Calculated properties

| formula | symmetry | method | result | experimental value |
|---|---|---|---|---|
| BaOs4Sb12 skutterudite | - | PBEsol, quasi-harmonic to first order | mean linear thermal expansion from 300 to 1000 K by PBEsol 8.3 10⁻⁶/K; mean linear thermal expansion at 300 K by PBEsol 8.0 10⁻⁶/K; mean Grüneisen parameter at 300 K by PBEsol 1.51; thermal pressure coefficient at 300 K by PBEsol 2.55 MPa/K | - |
| hexagonal C40 Si2Ti | - | PBEsol, quasi-harmonic to first order | mean linear thermal expansion from 300 to 1000 K by PBEsol 10.3 10⁻⁶/K; mean linear thermal expansion at 300 K by PBEsol 9.2 10⁻⁶/K; mean Grüneisen parameter at 300 K by PBEsol 1.59 | Si2Ti (Fddd): linear thermal expansion coefficient = 10.5 10⁻⁶/K (mean coefficient) |
| tetragonal C8DyLa3 | P4/mmm | PBEsol, quasi-harmonic to first order | mean linear thermal expansion from 300 to 1000 K by PBEsol 10.6 10⁻⁶/K; mean linear thermal expansion at 300 K by PBEsol 9.6 10⁻⁶/K; mean Grüneisen parameter at 300 K by PBEsol 1.40; thermal pressure coefficient at 300 K by PBEsol 2.88 MPa/K | - |
| rhombohedral Ge5Rh9Y4 | R-3m | PBEsol, quasi-harmonic to first order | mean linear thermal expansion from 300 to 1000 K by PBEsol 9.8 10⁻⁶/K; mean linear thermal expansion at 300 K by PBEsol 9.4 10⁻⁶/K; mean Grüneisen parameter at 300 K by PBEsol 1.98; thermal pressure coefficient at 300 K by PBEsol 4.69 MPa/K | - |
| hexagonal CdGeYb | P-62m | PBEsol, quasi-harmonic to first order | mean linear thermal expansion from 300 to 1000 K by PBEsol 18.1 10⁻⁶/K; mean linear thermal expansion at 300 K by PBEsol 17.5 10⁻⁶/K; mean Grüneisen parameter at 300 K by PBEsol 1.72 | - |
| La4Rh3 | I-43d | PBEsol, quasi-harmonic to first order | mean linear thermal expansion from 300 to 1000 K by PBEsol 12.3 10⁻⁶/K; mean linear thermal expansion at 300 K by PBEsol 12.1 10⁻⁶/K; mean Grüneisen parameter at 300 K by PBEsol 1.44; thermal pressure coefficient at 300 K by PBEsol 2.41 MPa/K | - |
| hexagonal BiCEr2 | P63/mmc | PBEsol, quasi-harmonic to first order | mean linear thermal expansion from 300 to 1000 K by PBEsol 13.5 10⁻⁶/K; mean linear thermal expansion at 300 K by PBEsol 12.9 10⁻⁶/K; mean Grüneisen parameter at 300 K by PBEsol 1.91; thermal pressure coefficient at 300 K by PBEsol 3.40 MPa/K | - |
| tetragonal B8LuRh8Th | P-4m2 | PBEsol, quasi-harmonic to first order | mean linear thermal expansion from 300 to 1000 K by PBEsol 8.5 10⁻⁶/K; mean linear thermal expansion at 300 K by PBEsol 7.4 10⁻⁶/K; mean Grüneisen parameter at 300 K by PBEsol 1.86; thermal pressure coefficient at 300 K by PBEsol 5.55 MPa/K | - |